Q: What does optB88-vdW give for the (100) surface of Mg2Zn3Al2 (C2/m) (9.1 Å film)?
A: The work function is 4.13 eV.

Task: estimate the vdW-DF3-opt2 result for lead replacing magnesium in tetragonal CaMgP (I4/mmm) (1 in 10).
Answer: theoretical energy separation between the highest filled and lowest empty states 0.000 eV

Task: estimate the r2SCAN result for germanium replacing copper in infinite-layer SrCuO2 (1 in 8) (remark: doubtful).
Answer: substitutional energy -1.20 eV

Q: What does r2SCAN give for orthorhombic Y6Ir3Co2NiZn3 (Imm2)?
A: The ΔH_f is -0.58 eV per atom.

Q: What does r2SCAN give for V substituting for Au in Au3Cu (Pm-3m) (1 in 24)?
A: The substitutional energy is 0.04 eV.

Q: What does r²SCAN+rVV10 give for the (10-10) surface of SrNiO3 (P63mc) (18.5 Å film)?
A: The E_vac − E_CBM is 2.89 eV.

Q: What does r2SCAN give for a film, in (111) orientation, of YbPb3 (about 8 Å thick, with Pd for the outermost Pb) (remark: doubtful: the average over energy may be far from the value at the Fermi level itself, and can even change the other way)?
A: The density of electronic states g(E) within roughly 0.2 eV on either side of the Fermi level is 3.188 states/eV per atom.

Task: estimate the HISS result for a neutral Cr-on-Te antisite (next to 2 Cr and 1 V) in InCr3VTe8 (R3m) (26-atom cell).
Answer: net spin magnetic moment per cell 28 μ_B and largest on-site spin moment 3.966 μ_B